Simulation summary

Task: estimate the HSE06-D3//r2SCAN+rVV10 result for FeCp2 adsorbed on hydroxylated α-Al2O3(0001), with 15.3 bridging OH per nm² (adsorbed without dissociation, 0.73/nm²) (remark: not checked against measurements).
Answer: adsorption energy, defined as E(adsorbate/surface) − E(surface) − E(free adsorbate) -0.81 eV

Task: estimate the ωB97M-V//r2SCAN+rVV10 result for MgCp2 adsorbed on amorphous InGaZnO4 with 6.9 OH per nm² (adsorbed without dissociation, 0.86/nm²) (remark: not checked against measurements; partly dissociated, with a bond stretched by over 18%; one small patch, and a learned potential made the glass; the surface is metastable, as it has a lower form; a bond of the surface opens).
Answer: adsorption energy, defined as E(adsorbate/surface) − E(surface) − E(free adsorbate) -2.09 eV

Task: estimate the ωB97M-V//r2SCAN+rVV10 result for EtOH adsorbed on chlorinated monoclinic HfO2(-111), with 2.3 terminal Cl and 6.9 bridging Cl per nm² (adsorbed without dissociation, 0.76/nm²) (remark: not checked against measurements).
Answer: adsorption energy, defined as E(adsorbate/surface) − E(surface) − E(free adsorbate) -0.64 eV

Q: What does ωB97M-V//r2SCAN+rVV10 give for GaEt3 adsorbed on bare Si(100), with buckled dimers (p(2×2)) (adsorbed without dissociation, 0.85/nm²) (remark: the same calculation in r2SCAN+rVV10 missed its lab check; at best metastable, as a reacted form is lower in r2SCAN+rVV10)?
A: The adsorption energy, defined as E(adsorbate/surface) − E(surface) − E(free adsorbate) is -1.33 eV.

Task: estimate the HSE06-D3//r2SCAN+rVV10 result for SiH2I2 adsorbed on bare β-Ga2O3(010) (coverage 0.73 per nm², intact) (remark: not checked against measurements; partly dissociated, with a bond stretched by over 18%; the surface is metastable, as it has a lower form; at best metastable, as a reacted form is lower in r2SCAN+rVV10).
Answer: adsorption energy, defined as E(adsorbate/surface) − E(surface) − E(free adsorbate) -2.18 eV

Q: What does r2SCAN+rVV10 give for AlMe3 adsorbed on GaN(0001), with NH2 on three in four of the top Ga atoms and NH3 on the rest (adsorbed without dissociation, 0.95/nm²) (remark: not checked against measurements; the slab has an unscreened polarization field; counts from the monomer, though the vapour can be largely dimers)?
A: The adsorption energy, defined as E(adsorbate/surface) − E(surface) − E(free adsorbate) is -1.15 eV.

Q: What does r2SCAN+rVV10 give for pyridine adsorbed on bare hexagonal La2O3(0001) (adsorbed without dissociation, 0.83/nm²)?
A: The adsorption energy, defined as E(adsorbate/surface) − E(surface) − E(free adsorbate) is -0.85 eV.

Q: What does rev-vdW-DF2//r2SCAN+rVV10 give for adsorbed InCl3 on the Si0.5Ge0.5(100)-2×1 surface with singly H-terminated dimers (one H per dimer atom) (adsorbed without dissociation, 0.82/nm²) (remark: not checked against measurements; one random arrangement of the alloy; counts from the monomer, though the vapour can be largely dimers; at best metastable, as a reacted form is lower in r2SCAN+rVV10)?
A: The adsorption energy, defined as E(adsorbate/surface) − E(surface) − E(free adsorbate) is -0.73 eV.